Simulation summary

Crystal  Space group  System  Functional  Remark  E_strain [meV atom⁻¹]  avg. in-plane stress (+ = tension) [GPa]
NbGaF6  P312  (0001)-plane biaxial strain: -0.8%  r²SCAN  doubtful: it relaxed to a cell whose proportions differ from the given one's by over 8%  0.066  -0.079
Sc3HfZr2Ni6  C2/m  +2% biaxial strain in the (001) plane  PET-MAD-S 1.6 (machine-learned potential)  -  5.746  2.065